{"compound": "PtNiMo2", "space_group": "Pmm2, No. 25", "system": "1 + 1 superlattice", "method": "TM", "density of states within about 0.4 eV of the Fermi level [states/eV per atom]": 0.758}
{"compound": "AgTi", "space_group": "Pmma, No. 51", "method": "PBEsol+SOC", "density of states within about 0.4 eV of the Fermi level [states/eV per atom]": 1.056, "largest orbital moment on one atom, in size [μB]": 0.009}
{"compound": "Sc3C", "space_group": "R-3m, No. 166", "method": "r²SCAN", "density of states within about 0.4 eV of the Fermi level [states/eV per atom]": 1.079}
{"compound": "InFe2Y2", "space_group": "Cmmm, No. 65", "method": "DFT-LDA", "density of states within about 0.4 eV of the Fermi level [states/eV per atom]": 0.967}
{"compound": "Pd2ErYAs2P2", "space_group": "P4mm, No. 99", "system": "1 + 1 superlattice", "method": "PBEsol+U", "remark": "doubtful", "density of states within about 0.4 eV of the Fermi level [states/eV per atom]": 0.689, "spin polarisation near the Fermi level [%]": -4.39}
{"compound": "AgAu4Nb", "space_group": "P4/mmm, No. 123", "method": "r²SCAN", "density of states within about 0.4 eV of the Fermi level [states/eV per atom]": 0.452}
{"compound": "AlWTa2", "space_group": "P4/mmm, No. 123", "method": "r²SCAN", "density of states within about 0.4 eV of the Fermi level [states/eV per atom]": 0.509}
{"compound": "MoNbC2", "space_group": "P63/mmc, No. 194", "method": "TM", "density of states within about 0.4 eV of the Fermi level [states/eV per atom]": 0.759}